Crystal & Symmetry & Functional & Density [g/cm³] & Energy above competing phases [meV/atom] & Cohesive energy [eV/atom] & States at Fermi level [per eV per atom] \\
\hline
La2Al7 & C2/m & r2SCAN & 4.05 & 47 & 4.05 & 0.25 \\